DFT results

Compound, Case, Theory, Remark, Result
amorphous In-Ga-Zn-O (In:Ga:Zn = 5:1:6), "Zn atom (bonded to 4 O; 3.22 Å from the defect) at an O vacancy (charge 0; the missing O was bonded to 4 Zn; nearest metals Zn at 1.5 Å, Zn at 1.6 Å, Zn at 1.7 Å, Zn at 2.9 Å and Zn at 3.2 Å)", LAK on r2SCAN geometries, such values missed their lab check; a learned potential made the glass, nuclear quadrupole coupling constant C_Q of ⁶⁷Zn 24.0 MHz
Wulff shape of β (C2/m) Ga2O3, "with water at a chemical potential of -1.5 eV from a free molecule's energy at 0 K, built from the faces (-201), (001), (010), (100)", r2SCAN+rVV10, not checked against measurements, (100) facet share of the total surface area 36 %; (001) facet share of the total surface area 24 %; (-201) facet share of the total surface area 15 %; (010) facet share of the total surface area 26 %
amorphous In-Zn mixed oxide with a molar In-to-Zn ratio of 1:5, "O atom (bonded to 4 Zn; 2.57 Å from the defect) at an O vacancy (charge 0; the missing O was bonded to 2 In and 2 Zn; nearest metals In at 1.7 Å, Zn at 1.9 Å, Zn at 2.1 Å, In at 2.9 Å and Zn at 3.2 Å)", r2SCAN, not checked against measurements; a learned potential made the glass; it may ionize in a larger cell; with the core hole its sign may differ, "ΔEB(O 1s, initial state) with respect to the pristine-film O average -0.10 eV; O 1s binding energy shift in the initial-state approximation, relative to the same atom without the defect 0.23 eV"
diamond (C), "substitutional oxygen paired with substitutional beryllium, charge -1, spin 1/2, about Cs symmetry, nucleus: C with 4 C at 1.49 to 1.55 Å, 1.49 Å from the atom with the most spin", HSE06, -, A(¹³C) principal value (smallest in magnitude) -25.7 MHz; intermediate-magnitude principal value of the ¹³C hyperfine tensor -28.1 MHz; principal ¹³C hyperfine coupling constant of largest magnitude -29.4 MHz; core spin-polarisation contribution to the ¹³C Fermi contact term 3.45 MHz
Hf(CH3)Cp2 adsorbed on Si-terminated HfSi(210) (axes b < c < a), -, rev-vdW-DF2, -, "q_Bader(ads) -0.09 e; ΔWF on adsorption, 2.14 nm² per adsorbate -0.60 eV; highest harmonic vibrational frequency of the adsorbate 3158 1/cm"
amorphous In-Ga mixed oxide with a molar In-to-Ga ratio of 1:5, "O atom (of a hydroxyl; neighbours Ga at 1.87 Å (which has 4 O), Ga at 1.99 Å (5 O); H at 0.969 Å; 0.97 Å from the defect) at interstitial H (charge +1; as a hydroxyl; nearest metals Ga at 2.4 Å, Ga at 2.5 Å, Ga at 2.6 Å, Ga at 3.0 Å and Ga at 3.4 Å)", r2SCAN, "such values missed their lab check; a learned potential made the glass; the sign means little, as η is near 1", C_Q(¹⁷O) 6.84 MHz; ηQ 0.96
"isolated (110)-oriented GaN slab with 10 cation planes, cut from the F-43m zinc blende structure", "indexed with a = 4.5 Å, b = 4.5 Å, c = 4.5 Å, (2×2) slab, each surface with 3 adsorbed HF per 57 Å²", one-shot HSE06 on r2SCAN+rVV10 orbitals and geometries, not checked against measurements; sensitive to the arrangement of H; the k-mesh can miss a band edge, "electron affinity from the bulk CBM, averaged over both surfaces 5.03 eV"
polar orthorhombic (Pca21) ZrO2 with La on 6.25% of the cation sites and compensating vacancies on 1.56% of the O sites, "clamped to the polar phase's (001) plane at +1% biaxial strain, in its own lowest orientation, one quasi-random Zr30La2O63 cell", r2SCAN+rVV10, -, average Bader charge of La 2.14 e; average Bader charge of Zr 2.68 e; average Bader charge of O -1.35 e